{"formula": "orthorhombic PdFeCoNi", "sg": "No. 47", "xc": "DFT-PBEsol", "electronic density of states near the Fermi level (within about 0.4 eV) [states/eV per atom]": 0.819, "spin polarization near E_F [%]": -62.75, "maximum local spin moment [μB]": 2.942}
{"formula": "MoSTe", "case": "2D sheet, bilayer, parallel stacking, S over Mo", "xc": "DFT (LDA)", "remark": "doubtful: the gap is so narrow that the bands may be crossed or inverted", "theoretical VBM–CBM gap [eV]": 0.04}